| Crystal | Symmetry | Case | Functional | Result |
|---|---|---|---|---|
| zirconium(IV) selenide (ZrSe2) | - | two-dimensional (2D) nanosheet | PBE0@PBE | conduction band minimum below the vacuum level 4.39 eV |
| GeSi2C2Sn | P3m1 | - | DFT (PBEsol) | average volume per atom 15.3 A^3/atom |
| β-BiI | C2/m | +1.2% biaxial strain in the (100) plane | r2SCAN+D3(BJ) | strain-induced change in total energy 1.169 meV/atom; average in-plane stress (tensile positive) 0.380 GPa |
| HfGeTi2O8 | Pmm2 | - | DFT-LDA | mh* (harmonic average over directions) 2.276 m_e |
| Sc2TaNbSe6 | R3 | +2% (0001) biaxial strain | DFT (PBE) | average volume per atom 23.1 A^3/atom |
| TiWS2Te2 | P-6m2 | at p = 1 GPa | r2SCAN+rVV10 | density of states within about 0.2 eV of the Fermi energy 0.707 states/eV per atom |
| MgZnCu | Imma | - | DFT (PBE) | average volume per atom 15.4 A^3/atom |
| Na2CoAlO4 | C2/m | -0.8% uniaxial strain along [001] | DFT (PBE) | calculated minimum vertical band gap 1.304 eV |